First-principles data

AgFeV2O7 [P-1, #2], (112)-oriented surface
functional: r²SCAN+U
surface energy per unit area: 0.5 J/m²